Calculated properties

(110)-oriented ordered Si0.5Sn0.5 surface (#216), d_slab = 6.4 Å, hydrogen termination | DFT (PBEsol) | electron affinity 3.38 eV
(111)-oriented copper surface, d_slab = 4.2 Å | DFT (PBE) | density of states within about 0.2 eV of the Fermi level 0.350 states/eV per atom
Al2Se2ClBr (#25), point defect Te_Br, ε_biaxial = -1.2%, strain plane (001) in the ordered-cell basis, doping level 1/4 | PBE+D3(BJ) (remark: doubtful: the moment doesn't fit the electron count, so bands are partly filled on this k-mesh) | net spin moment of the cell 0.778 μB | largest spin moment on one atom 0.241 μB
(100)-oriented NbTaCTe surface (#44), d_slab = 9.6 Å | vdW-DF-cx | density of states within about 0.2 eV of the Fermi level 0.501 states/eV per atom